Computed values

Q: What does r2SCAN+rVV10 give for chalcostibite copper antimony disulfide (-1% [001] uniaxial strain)?
A: The E<sub>strain</sub> is 0.404 meV atom⁻¹ and the uniaxial stress (tension positive) is -0.633 GPa.

Task: estimate the PBEsol result for Sc<sub>2</sub>SeP (space group R-3m, no. 166).
Answer: formation energy -1.71 eV atom⁻¹

Task: estimate the PET-OMAD-S (machine-learned potential) result for LuSc<sub>2</sub>Ga<sub>2</sub>N<sub>5</sub> (space group R-3m, no. 166).
Answer: incompressibility 197 GPa

Q: What does LDA give for Ba2CaTaSe6 (space group C2/m)?
A: The density of states within about 0.2 eV of the Fermi energy is 0.482 states/eV per atom.

Task: estimate the r2SCAN result for YTiPt (space group P4/nmm, no. 129) (lattice fixed to that of YScPt).
Answer: phonon-limited basal-plane resistivity at 300 K 61.45 μΩ·cm, ρ<sub>ph</sub>(300 K) along c 113.6 μΩ·cm, electron-phonon coupling constant λ 0.559 and electronic mean free path ℓ at 300 K 2.426 nm

Q: What does r2SCAN give for TiNbCN (space group P4/mmm, no. 123) (lattice fixed to that of ZrNbCN)?
A: The density of states within about 0.2 eV of the Fermi energy is 0.439 states/eV per atom and the Fermi velocity averaged over the Fermi surface is 6.535 10⁵ m/s.

Task: estimate the r2SCAN result for RbInSe (space group Cmcm, no. 63) (+1% [010] uniaxial strain).
Answer: wavenumber of the lowest-lying optical phonon at the Brillouin zone centre (negative if imaginary) 44.16 cm-1

Q: What does PET-OMAD-S (machine-learned potential) give for ScGaAlN<sub>3</sub> (space group P-3m1, no. 164)?
A: The formation energy is -1.17 eV atom⁻¹.

Task: estimate the mBEEF result for InGa<sub>2</sub>NAs<sub>2</sub> (space group Imm2, no. 44) (+3.38% shear deformation between [100] and [001]).
Answer: density of states within about 0.2 eV of the Fermi energy 0.043 states/eV per atom

Task: estimate the PBEsol result for Zn<sub>3</sub>CdO<sub>2</sub>S<sub>2</sub> (space group C2, no. 5) ((001) biaxial strain, ε<sub>∥</sub> = +3%, ε<sub>⊥</sub> = 0) (remark: doubtful).
Answer: one-third of the trace of the high-frequency dielectric tensor 6.562 and directionally averaged long-wavelength refractive index 2.562

Task: estimate the HSE06 result for MgCdPt<sub>2</sub>In<sub>2</sub> (space group P-4m2, no. 115).
Answer: atomic volume 21.5 Å3/atom

Task: estimate the PBE0 result for Li2LaAlO4 (space group I-42m) (+0.8% biaxial strain in the (110) plane).
Answer: calculated lowest direct band-gap energy E<sub>dir</sub> 7.426 eV

Q: What does PET-OMAD-S (machine-learned potential) give for TiSn<sub>3</sub>O<sub>8</sub> (space group C222, no. 21)?
A: The atomic volume is 13.2 Å3/atom.

Task: estimate the r2SCAN+SOC result for TaWGeSi<sub>3</sub> (space group P4mm, no. 99).
Answer: formation energy -0.23 eV atom⁻¹

Q: What does HSE06 give for Ti2WPd (space group P4/mmm) (remark: without LO-TO splitting)?
A: The highest-frequency Γ mode without LO–TO splitting is 307 cm-1.

Q: What does MACE-MPA-0 (machine-learned potential) give for Al<sub>5</sub>P<sub>2</sub>As<sub>2</sub>Sb (space group R3m, no. 160)?
A: The shear modulus (VRH average) is 33.93 GPa, the polycrystalline Young's modulus (Hill) is 89.15 GPa, the elastic modulus C<sub>11</sub> is 132.7 GPa, the elastic modulus C<sub>12</sub> is 56.78 GPa, the elastic modulus C<sub>13</sub> is 49.67 GPa and the elastic modulus C<sub>33</sub> is 140.2 GPa.

Q: What does r2SCAN+SOC give for RbLiZnF<sub>6</sub> (space group P312, no. 149)?
A: The atomic volume is 15.4 Å3/atom.

Q: What does r2SCAN+D3(BJ) give for monoclinic arsenic selenide (+0.75% (010) biaxial strain)?
A: The E<sub>strain</sub> is 0.690 meV atom⁻¹ and the average in-plane normal stress (+ tensile, − compressive) is 0.552 GPa.

Q: What does r2SCAN+D3(BJ) give for SrMgC<sub>2</sub>O<sub>6</sub> (space group R-3, no. 148) (-2% (0001) biaxial strain)?
A: The E<sub>strain</sub> is 5.700 meV atom⁻¹ and the average in-plane normal stress (+ tensile, − compressive) is -4.021 GPa.

Task: estimate the PBEsol result for MgZn<sub>3</sub>SeTe<sub>2</sub>S (space group Pm, no. 6) (remark: without LO-TO splitting).
Answer: highest-frequency Γ mode without LO–TO splitting 363 cm-1

Q: What does HSE06 give for La<sub>2</sub>NiZn (space group Fm-3m, no. 225)?
A: The calculated band gap is 0.00 eV.

Q: What does r2SCAN give for Ta2ZrN3 (space group Ima2)?
A: The atomic volume is 12.0 Å3/atom.

Task: estimate the HSE06 result for Sc<sub>4</sub>Ti<sub>2</sub>MgZnN<sub>2</sub> (space group I4/mmm, no. 139).
Answer: S-wave velocity of the polycrystalline material 4.888 km/s and Debye temperature from elastic constants 633.4 K

Q: What does PBEsol give for Ga4PAsSb2 (space group Pmm2) (remark: without LO-TO splitting)?
A: The highest-frequency Γ mode without LO–TO splitting is 320 cm-1.

Task: estimate the r2SCAN result for BaCaOsO<sub>6</sub> (space group P3, no. 143).
Answer: max. Γ phonon freq. (computed cell) 807.8 cm-1 and ΔE<sub>mix</sub> vs. P-3 Ca<sub>2</sub>OsO<sub>6</sub> and P-3 Ba<sub>2</sub>OsO<sub>6</sub> 43.18 meV atom⁻¹

Q: What does PBEsol give for NbTa<sub>2</sub>W<sub>3</sub> (space group Amm2, no. 38)?
A: The atomic volume is 16.5 Å3/atom.

Task: estimate the LDA result for CaRh<sub>2</sub>GaSi (space group I4mm, no. 107) (P = 5 GPa).
Answer: density of states within about 0.2 eV of the Fermi energy 0.412 states/eV per atom

Task: estimate the PET-OMat-S (machine-learned potential) result for Hf<sub>2</sub>TiCoV<sub>4</sub>Ge<sub>4</sub> (space group Amm2, no. 38).
Answer: incompressibility 138 GPa

Task: estimate the PET-OMAD-S (machine-learned potential) result for Hg<sub>2</sub>AgInSe<sub>4</sub> (space group I-42m, no. 121).
Answer: atomic volume 28.0 Å3/atom

Q: What does r2SCAN+SOC give for Ir<sub>2</sub>AuZn<sub>4</sub> (space group Cmmm, no. 65)?
A: The formation energy is -0.26 eV atom⁻¹.

Q: What does r2SCAN give for InGa<sub>3</sub>PSb<sub>3</sub> (space group P3m1, no. 156) (-3% [1-100] uniaxial strain)?
A: The wavenumber of the lowest-lying optical phonon at the Brillouin zone centre (negative if imaginary) is 32.28 cm-1.

Q: What does r2SCAN give for W<sub>3</sub>N<sub>2</sub> (space group R-3m, no. 166)?
A: The density is 16.97 g/cm^3, the avg. NN distance r<sub>NN</sub> is 2.171 Å, the lattice parameter a is 2.791 Å, the lattice parameter c is 25.23 Å and the W-site bond distance averaged over the first neighbor shell is 2.188 Å.